Computed values

AlGaN2 (R3m), R3m atomic arrangement with 50% mixed pairs
functional: PBEsol0
remark: doubtful: it includes the strain energy of another functional's geometry
energy relative to the R3m order with 38% unlike pairs: -0.672 meV/atom